DFT results

PET-OMat-S (machine-learned potential) predicts that Ce2SbBi (R-3m) has a lowest optical phonon at the zone centre (negative if imaginary) of 83.34 cm⁻¹.
PET-OMat-S (machine-learned potential) predicts that Bi4Pt (P4/nbm, tetragonal) has a lowest optical phonon at the zone centre (negative if imaginary) of 41.30 cm⁻¹.